DFT results

Q: What does PBEsol give for potassium hexafluorogermanate (P-3m1) (-0.75% uniaxial strain along [0001]) (remark: doubtful)?
A: The hole effective mass (harmonic mean over directions) is 6.291 mₑ.

Q: What does GLLB-SC give for Si2GeO6 (C222) (+2.4% biaxial strain in the (100) plane) (remark: doubtful)?
A: The hole effective mass (harmonic mean over directions) is 2.923 mₑ.

Q: What does PBE give for Zn3P2O8 (C2/c) (remark: doubtful)?
A: The hole effective mass (harmonic mean over directions) is 3.404 mₑ.

Q: What does PW91 give for ordered Ga0.25Al0.75N (P-43m)?
A: The hole effective mass (harmonic mean over directions) is 0.625 mₑ.